{"formula": "YSbO4", "sg": "P2/c, No. 13", "xc": "PW91", "theoretical band gap [eV]": 1.7}
{"formula": "brookite TiO2", "sg": "Pbca", "case": "(010) surface, 13.9 Å film", "xc": "DFT (PBE)", "surface energy [J/m²]": 0.8, "experimental value": "TiO2 (brookite, Pbca): mean surface energy 1 J/m² (calorimetry)"}
{"formula": "ordered Cs0.5K0.5F", "sg": "P4/mmm, No. 123", "case": "(110) face, 5.8 Å slab", "xc": "RPBE", "theoretical smallest direct gap [eV]": 4.133}
{"formula": "boron antimonide (BSb)", "sg": "F-43m, No. 216", "xc": "DFT (PBE)", "remark": "doubtful", "mean electronic relative permittivity": 11.45, "long-wavelength refractive index (mean over directions)": 3.384}
{"formula": "Ga4InAl3As8", "sg": "P3m1, No. 156", "xc": "PET-MAD-S 1.6 (machine-learned potential)", "elastic constant C44 [GPa]": 30.64, "highest zone-centre vibration of the computed cell [cm⁻¹]": 355.4, "energy of mixing from InGaAs2 and AlGaAs2 in the P3m1 structure [meV/atom]": 1.152}
{"formula": "magnesium silicon nitride (MgSiN2)", "sg": "P3m1, No. 156", "xc": "PET-OMAD-S (machine-learned potential)", "volume [Å³ per atom]": 11}
{"formula": "silver aluminium oxide (AgAlO2)", "sg": "Pna21, No. 33", "case": "(010) face, 6.9 Å slab", "xc": "r2SCAN meta-GGA", "surface energy [J/m²]": 1.6}
{"formula": "fcc indium metal", "case": "(110) face, 10.1 Å slab", "xc": "PET-OMAD-S (machine-learned potential)", "surface energy [J/m²]": 0.5, "experimental value": "In (I4/mmm): mean surface energy 0.63 J/m² (generally measured just below the melting point)"}
{"formula": "CaPbB4C4", "sg": "I422", "xc": "HSE06@PBE", "theoretical smallest direct gap [eV]": 1.679}
{"formula": "ZnHgSSe", "sg": "P3m1, No. 156", "case": "(11-20) face, 8.0 Å slab", "xc": "DFT (PBEsol)", "mean distance to the nearest neighbour [Å]": 2.382, "distance between the film's outermost nuclei [Å]": 6.975, "shortest distance between two atoms [Å]": 2.267}
{"formula": "ordered Cd0.5Zn0.5Se", "sg": "P3m1, No. 156", "case": "(11-20) face, 8.4 Å slab", "xc": "DFT (PBEsol)", "ionization potential [eV]": 5.9}
{"formula": "BiVN2F2", "sg": "Cmmm", "case": "(010) surface, 3.8 Å film", "xc": "DFT (PBE)", "density of states within about 0.2 eV of the Fermi level [states/eV per atom]": 0.660, "spin polarisation near the Fermi level [%]": 38.64, "largest spin moment on one atom [μB]": 0.746}
{"formula": "WMoN2", "sg": "P3m1", "case": "(11-20) surface, 4.4 Å film", "xc": "DFT (PBE)", "work function [eV]": 3.7}
{"formula": "NaSi2N3", "sg": "Cmc21, No. 36", "case": "(110) face, 9.5 Å slab", "xc": "DFT-LDA", "remark": "doubtful: it includes the strain energy of another functional's geometry", "surface energy [J/m²]": 1.7}
{"formula": "Sn4S4SeTe3", "sg": "Cm", "case": "neutral Se-on-Sn antisite (next to 4 S, 1 Se and 1 Te), 24-atom cell", "xc": "r2SCAN+SOC", "density of states within about 0.4 eV of the Fermi level [states/eV per atom]": 0.174}
{"formula": "ZnCuAg", "sg": "Imma, No. 74", "xc": "DFT (PBEsol)", "lattice constant a [Å]": 4.826, "lattice constant b [Å]": 5.436, "lattice constant c [Å]": 6.971, "density [g/cm³]": 8.601, "mean distance to the nearest neighbour [Å]": 2.566, "mean distance from Zn to its 16 nearest neighbours [Å]": 3.008}
{"formula": "ordered Ge0.75Si0.25", "sg": "P-6m2, No. 187", "xc": "GFN1-xTB (tight binding)", "theoretical gap between filled and empty levels [eV]": 0.068}
{"formula": "CuTe2Cl", "sg": "P21/c", "case": "sheet, 3 layers", "xc": "PBE+D3(BJ)", "ionization potential [eV]": 5.0}
{"formula": "Nb2O5", "sg": "Pmmn", "case": "(010) surface, 6.4 Å film", "xc": "DFT (PBE)", "ionization potential [eV]": 5.9, "experimental value": "Nb2O5 (phase not stated): ionisation energy 7.79 eV"}
{"formula": "SnSiO4", "sg": "C2221", "xc": "SevenNet-l3i5 (machine-learned potential)", "bulk modulus [GPa]": 8}
{"formula": "Ga2Sc2P3N", "sg": "I4/mmm", "xc": "MACE-MPA-0 (machine-learned potential)", "shear modulus (Hill average) [GPa]": 49.01, "Young's modulus (Hill average) [GPa]": 126.3, "highest zone-centre vibration of the computed cell [cm⁻¹]": 451.9}
{"formula": "Pb6S5Se", "sg": "C2/m", "xc": "r2SCAN meta-GGA", "theoretical band gap [eV]": 0.5}
{"formula": "nickel monosilicide (NiSi)", "sg": "Pmmn, No. 59", "xc": "DFT-LDA", "density of states within about 0.2 eV of the Fermi level [states/eV per atom]": 0.263, "mean Fermi velocity [10⁵ m/s]": 5.959}
{"formula": "Ga3InSe3S", "sg": "P3m1, No. 156", "case": "Cl on the Se site (site 1 of 3), 1/12 substitution", "xc": "DFT-LDA", "remark": "doubtful: it includes the strain energy of another functional's geometry", "substitution energy [eV]": 0.4}